DFT results

HSE06 run on PbBi4Te7 (P-3m1, trigonal) finished: calculated energy band gap = 0.87 eV; vs expt.: band gap = 0.2 eV
r2SCAN run on Sr4PS2Cl (Cmmm, orthorhombic) finished: calculated energy band gap = 1.74 eV
HSE06 run on rocksalt lanthanum bismuthide finished: calculated energy band gap = 0.00 eV; vs expt.: band gap = 0 eV (NaCl type, a metal, no gap)
DD-r2SCANH with spin-orbit coupling run on Sr2CaF6 (I4/mmm, tetragonal) finished: calculated energy band gap = 12.37 eV